DFT results

DFT-r2SCAN run on GaTi2Zr (#123) finished: states at the Fermi level = 0.57 per eV per atom
DFT-r2SCAN run on ordered NiPtGe0.5Si0.5 (#99) finished: states at the Fermi level = 0.11 per eV per atom